First-principles data

Calculations on a silicon-on-germanium substitution (3-fold site) in La₃Co₂Ge₄ (space group C2/m) (1 in 12) with DFT-r2SCAN yield a N(E) within ~0.4 eV of EF of 0.584 states/eV per atom.
Calculations on La3Ga4Cl (space group I4/mcm) with DFT-HSE06 yield a N(E) within ~0.4 eV of EF of 0.279 states/eV per atom.
Calculations on a gallium-on-boron substitution in MgRh₃B (space group Pm-3m) (25% Ga) with DFT-r2SCAN yield a N(E) within ~0.4 eV of EF of 0.724 states/eV per atom.
Calculations on a neutral titanium antisite on the antimony site (next to 3 Ti and 3 Zr) in ordered Zr₀.₇₅Ti₀.₂₅Sb₀.₅As₀.₅ (space group P3m1) (32-atom cell) with DFT-r2SCAN yield a N(E) within ~0.4 eV of EF of 0.585 states/eV per atom.
Calculations on YMnAlS₄ (space group Imma) with DFT-r2SCAN (remark: not the ground state) yield a N(E) within ~0.4 eV of EF of 0.075 states/eV per atom, a spin polarization near EF of 85.58 % and a maximum site-projected spin moment of 4.383 μ_B.
With DFT-PBEsol, we obtain for Ni₆Sb (space group P4/mmm) a N(E) within ~0.4 eV of EF of 1.358 states/eV per atom, a spin polarization near EF of -30.83 % and a maximum site-projected spin moment of 0.561 μ_B.
Calculations on a neutral missing molybdenum atom (site 3 of 4) in Mo₄C₃ (space group R3m) (28-atom cell) with r2SCAN+SOC yield a N(E) within ~0.4 eV of EF of 0.547 states/eV per atom.
Calculations on a lithium-on-zinc substitution in LaPt₄Zn (space group Cmmm) (1 in 6) with DFT-PBEsol yield a N(E) within ~0.4 eV of EF of 0.439 states/eV per atom.
Calculations on La₂Cu₃MnGe₄ (space group C222) with HISS yield a N(E) within ~0.4 eV of EF of 0.210 states/eV per atom, a spin polarization near EF of 18.30 % and a maximum site-projected spin moment of 4.323 μ_B.
Calculations on a substitutional iridium atom in alpha-cobalt (space group P6₃/mmc) (1 in 36) with DFT-PBEsol yield a N(E) within ~0.4 eV of EF of 1.038 states/eV per atom, a spin polarization near EF of -37.62 %, a net magnetic moment of the simulation cell (spin only) of 56.09 μ_B and a maximum site-projected spin moment of 1.696 μ_B.
With DFT-PBEsol, we obtain for Sr₃Ca₂Al₅Sn (space group P-6m2) a N(E) within ~0.4 eV of EF of 0.447 states/eV per atom.
Calculations on a neutral missing palladium atom (site 3 of 5) in Pd₁₄SnSb (space group P4/mmm) (32-atom cell) with SOGGA11 yield a N(E) within ~0.4 eV of EF of 1.059 states/eV per atom.
Calculations on Bi substituting for Zr (site 1 of 2) in Hf3Zr4TaN8 (space group R-3m) (1 in 8) with DFT-r2SCAN yield a N(E) within ~0.4 eV of EF of 0.342 states/eV per atom.
Calculations on a neutral missing strontium atom (10-fold site) in Sr₄Au₂N (space group I4/mmm) (35-atom cell) with HSE12s yield a N(E) within ~0.4 eV of EF of 0.428 states/eV per atom.
With PBEsol+D3(BJ), we obtain for a boron-on-carbon substitution (site 3 of 7) in silicon carbide (space group Cm) (14.3% B) a N(E) within ~0.4 eV of EF of 0.136 states/eV per atom.
Calculations on LaPtPdAl₂ (space group P4/nmm) with TM yield a N(E) within ~0.4 eV of EF of 0.705 states/eV per atom.
With DFT-HSE06, we obtain for ScCu₅Sn₂ (space group P4/mmm) a N(E) within ~0.4 eV of EF of 0.246 states/eV per atom.
With r2SCAN+SOC, we obtain for Ti₇Bi (space group I4/mmm) a N(E) within ~0.4 eV of EF of 1.212 states/eV per atom.
With DFT-r2SCAN, we obtain for a neutral Ba-on-Au antisite (8-fold site) in BaAu3Si (space group C2/m) (30-atom cell) a N(E) within ~0.4 eV of EF of 0.395 states/eV per atom.
Calculations on NiPd₂Tl (space group P4/mmm) with DFT-r2SCAN yield a N(E) within ~0.4 eV of EF of 0.785 states/eV per atom, a spin polarization near EF of -59.53 % and a maximum site-projected spin moment of 0.644 μ_B.
With optB88-vdW, we obtain for Mg5Pd4In4 (space group P-1) a N(E) within ~0.4 eV of EF of 0.273 states/eV per atom.
Calculations on a silicon-on-aluminum substitution (site 1 of 3) in InAl₅ (space group P4/mmm) (1 in 20) with DFT-HSE06 yield a N(E) within ~0.4 eV of EF of 0.352 states/eV per atom.
Calculations on Cu2ZnO3 (space group Pmmn) with WC yield a N(E) within ~0.4 eV of EF of 0.344 states/eV per atom.
Calculations on a sulfur-on-nitrogen substitution (next to 6 Mo) in TiMo₃N₄ (space group P6₃/mmc) (1 in 16) with MS-PBEl yield a N(E) within ~0.4 eV of EF of 0.493 states/eV per atom.